Computed values

compound & symmetry & case & measured & method & remark & result \\
\hline
LuMnSn2 & P21/m & (11-1) surface & - & r²SCAN & on (11−1), next to Lu and Mn & DFT-r2SCAN energy of side-by-side H2O dissociation products -2.46 eV \\
Ca2Zr2O5Cl2 & I4/mmm, no. 139 & - & - & r²SCAN+rVV10 & - & net magnetic moment μ 0.00 μB/atom \\
orthorhombic TNSe & - & - & - & r²SCAN+rVV10 & - & formation energy per atom -0.83 eV per atom \\
Pb2Sb2Te5 & P-3m1, no. 164 & - & - & r²SCAN+rVV10 & - & atomic volume 33.4 Å3/atom \\
Mg4Cd11SnTe16(312) slab & I-42m, no. 121 & - & - & r²SCAN & - & surface formation energy 0.38 J m-2 \\
Cu3AlSe4 & I-42m, no. 121 & - & - & r²SCAN & - & atomic volume 21.0 Å3/atom \\
Fe4Co(121) slab & I4/m, no. 87 & - & - & r²SCAN & - & surface formation energy 2.63 J m-2 \\
spinel manganous ferrite & - & - & saturation moment per atom 0.714 μB (extrapolated to 0 K) & r²SCAN+U+rVV10 & - & net magnetic moment μ 0.71 μB/atom \\